DFT results

DFT (r2SCAN) gives TmAgS2 (space group #109) a formation energy of -1.55 eV/atom.